Simulation summary

At the HISS level, a near-interface Ga dangling bond with three N back-bonds at SiO₂ on both polar faces of GaN (0.7 Å into the GaN from interface 1, the Ga face, (0001), of GaN against SiO2, total charge 0, reaction: Ga• + HCl → Ga-Cl + H) (remark: one path at one site in one model; the released atom ends up bonded, not free; an end point may not be fully relaxed; the path dips below its start; not checked against measurements) shows an energy of the initial state relative to the neutral dangling bond alone and HCl in the gas of 0.70 eV.